DFT results

[GGA-PBE] Nb6InSn (Pm-3), neutral tin-on-indium antisite defect (Sn_In), 32-atom supercell, elemental reference states (remark: doubtful: it includes the strain energy of another functional's geometry): defect formation energy = -0.75 eV
[MACE-MPA-0 (machine-learned potential)] La2Pt3AuSi4 (C2), neutral vacant lanthanum site (Va_La) (next to 2 Au, 8 Pt and 8 Si), 30-atom supercell, elemental reference states: defect formation energy = 4.73 eV
[GGA-PBEsol] CZTS (I-42m), neutral vacant tin site (Va_Sn), 32-atom supercell, elemental reference states: defect formation energy = 3.51 eV
[GGA-PBE] In3P2As (I-4m2), neutral In vacancy (next to 4 P), 30-atom cell, from the pure elements: defect formation energy = 4.13 eV
[TPSS] HfZrGe2O8 (C2), neutral hafnium-on-germanium antisite defect (Hf_Ge) (site 1 of 2), 24-atom supercell, elemental reference states (remark: doubtful: it includes the strain energy of another functional's geometry): defect formation energy = -4.70 eV
[revPBE] cobalt antimony sulfide (P213), neutral vacant sulfur site (Va_S), 24-atom supercell, elemental reference states (remark: doubtful: it includes the strain energy of another functional's geometry): defect formation energy = 2.68 eV
[PET-OMat-S (machine-learned potential)] In2Ga4P5As (Pm), neutral Ga-on-In antisite (next to 2 As and 2 P), 24-atom cell, from the pure elements: defect formation energy = -0.44 eV
[GGA-PBE] GaAl3Sb4 (P1), neutral vacant antimony site (Va_Sb) (site 3 of 4), 32-atom supercell, elemental reference states: defect formation energy = 3.26 eV
[GGA-PBEsol] InGaS3 (R3c), neutral sulfur self-interstitial (S_i), 30-atom supercell, elemental reference states (remark: doubtful: it includes the strain energy of another functional's geometry): defect formation energy = 0.56 eV
[GGA-PBEsol] tin telluride (R-3m), neutral tellurium-on-tin antisite defect (Te_Sn), +0.75% biaxial (0001) strain, 32-atom supercell, Te-rich conditions: defect formation energy = 0.62 eV
[GGA-PBE] CuP2 (P21/c), neutral P vacancy (5-fold site), 24-atom cell, P-rich: defect formation energy = 2.06 eV
[GGA-PBE] tetragonal zirconium oxysulfide, neutral vacant sulfur site (Va_S), 24-atom supercell, elemental reference states: defect formation energy = 2.85 eV
[LDA] CSi3 (P3m1), neutral carbon-on-silicon antisite defect (C_Si) (next to 1 C), 36-atom supercell, C-rich conditions (remark: doubtful: it includes the strain energy of another functional's geometry): defect formation energy = 0.57 eV
[GGA-PBE] Al2CS (R3m), neutral Al vacancy (4-fold site), under -2% of biaxial strain in the (0001) plane (on the ordered crystal's own axes), 28-atom cell, from the pure elements: defect formation energy = 3.81 eV
[AM05] Ga2Al4PAs5 (Cm), neutral vacant aluminum site (Va_Al) (site 4 of 4), 36-atom supercell, elemental reference states (remark: doubtful: it includes the strain energy of another functional's geometry): defect formation energy = 3.79 eV
[revPBE] In3PAs2 (I-4m2), neutral In-on-P antisite, under -1.5% of biaxial strain in the (001) plane, 30-atom cell, from the pure elements (remark: doubtful: it includes the strain energy of another functional's geometry): defect formation energy = 2.72 eV
[GGA-PBE] tungsten trisulfide (Imma), neutral vacant tungsten site (Va_W), 32-atom supercell, S-rich conditions (remark: doubtful: it includes the strain energy of another functional's geometry): defect formation energy = 1.22 eV
[GGA-PBEsol] HfTiN (Cmmm), neutral vacant nitrogen site (Va_N) (next to 2 Hf and 4 Ti), 24-atom supercell, elemental reference states: defect formation energy = 4.54 eV
[SevenNet-0 (machine-learned potential)] TiIrO4 (Cmmm), neutral vacant oxygen site (Va_O) (next to 2 Ir and 1 Ti), 24-atom supercell, elemental reference states: defect formation energy = 2.69 eV
[LDA] BaPtP (P213), neutral vacant platinum site (Va_Pt), 24-atom supercell, elemental reference states: defect formation energy = 2.11 eV
[r²SCAN] HfZrTiN3 (P3m1), neutral vacant titanium site (Va_Ti), 24-atom supercell, elemental reference states: defect formation energy = 2.89 eV
[GGA-PBE] NaAlGe (P4/nmm), neutral vacant germanium site (Va_Ge), 24-atom supercell, elemental reference states: defect formation energy = 1.38 eV
[GGA-PBEsol] Mg3ZnSe4 (R-3m), neutral magnesium-on-zinc antisite defect (Mg_Zn), 32-atom supercell, elemental reference states: defect formation energy = -1.78 eV
[GGA-PBEsol] silica (Ima2), neutral vacant silicon site (Va_Si), 48-atom supercell, O-rich conditions: defect formation energy = 7.80 eV